Computed values

MnPdTe₂ (R3m), isolated sheet, thickness of 3 layers by r²SCAN+rVV10 => magnetic moment per atom 0.95 μB/atom
BaRhTeO₆, thin (112̄0)-oriented layer, thickness ≈ 8 Å, indices referred to the ordered cell, Se substituted for the outermost O by DFT (r2SCAN) (remark: doubtful: the cell isn't fully relaxed) => magnetic moment per atom 0.11 μB/atom
Li2ReBr6 (P-31m), sheet, 1 layer by hybrid DFT (HSE06) (remark: not the ground state) => magnetic moment per atom 0.33 μB/atom
MnGaAl2 (I4/mmm) by PBEsol+SOC => magnetic moment per atom 0.48 μB/atom
CoPt₃Al₄ (Im3̄m) by DFT (r2SCAN) => magnetic moment per atom 0.20 μB/atom
V4FeCo3Pt2Ni6 (C2) by DFT (r2SCAN) => magnetic moment per atom 0.77 μB/atom
PbMnBr4 (P2/m), sheet, 3 layers by HLE16 => magnetic moment per atom 0.83 μB/atom
VPtS₄ (C2/m), isolated sheet, thickness of 2 layers by HSE06+D3(BJ) => magnetic moment per atom 0.17 μB/atom